{"compound": "monoclinic VNbO5", "space_group": "No. 10", "method": "r²SCAN", "remark": "doubtful", "mean distance to the nearest neighbour [Å]": 1.775}